ordered Hf0.5Zr0.5O2 (P-4m2), neutral oxygen vacancy (next to 2 Hf), 24-atom cell, μ_i = μ_i(pure element) by SevenNet-l3i5+D3(BJ) (machine-learned potential) -> energy of formation 6.42 eV